1. BaNi2P3 in P2_1/c, monoclinic: PET-OMat-S (machine-learned potential) Debye temperature from elastic constants 317.4 K
2. MoPdSe4 in P2_1/c, monoclinic: SevenNet-l3i5 (machine-learned potential) Debye temperature from elastic constants 228.8 K
3. ZrIr2In in I4/mmm: DFT-PBEsol Debye temperature from elastic constants 331.7 K
4. RbScGaF7 in Amm2, orthorhombic: DFT-PBEsol Debye temperature from elastic constants 410.3 K
5. FeCoNi3Pt3 in C2/m: MACE-MPA-0 (machine-learned potential) Debye temperature from elastic constants 375.0 K
6. NbRhAs in Pnma, orthorhombic: PET-MAD-S 1.6 (machine-learned potential) Debye temperature from elastic constants 334.1 K
7. Sc6GeTe5 in C2/m: DFT-r2SCAN Debye temperature from elastic constants 297.1 K
8. Fe2RhAu5Al4 in I4/mmm, tetragonal: MACE-MPA-0 (machine-learned potential) Debye temperature from elastic constants 173.0 K
9. Rb2InBiI6 in R3, rhombohedral: MACE-MPA-0 (machine-learned potential) Debye temperature from elastic constants 87.24 K
10. CoPdPt2Se6 in R-3, rhombohedral: PET-OMat-S (machine-learned potential) Debye temperature from elastic constants 184.2 K
11. Y3Ag8 in C2/m, monoclinic: DFT-PBEsol Debye temperature from elastic constants 204.1 K
12. CsRbScAgF6 in R3: DFT-r2SCAN Debye temperature from elastic constants 236.5 K
13. CdZr3 in Fmmm: DFT-PBEsol Debye temperature from elastic constants 297.4 K
14. Au3In5Sn in Imm2: DFT-PBEsol Debye temperature from elastic constants 168.3 K
15. NbW2Al in Immm, orthorhombic: DFT-PBEsol Debye temperature from elastic constants 279.5 K
16. Mg4Rh8Al3Si in Pm-3m, cubic: DFT-PBEsol Debye temperature from elastic constants 489.3 K